formula & symmetry & system & functional & result \\
\hline
Al₂SiSe & No. 122 & phosphorus dopant on a silicon site, substitution level 1/8 & r2SCAN & unit-cell edge length a 5.711 Å; length of lattice vector c 11.37 Å; mean dopant-site bond length (CN = 4) 2.387 Å; relative change in volume per atom -1.133 % \\
alpha-GeTe & No. 160 & zinc dopant on a germanium site, substitution level 1/16 & r2SCAN & unit-cell edge length a 4.186 Å; length of lattice vector c 11.19 Å; mean dopant-site bond length (CN = 6) 3.222 Å; relative change in volume per atom 0.808 % \\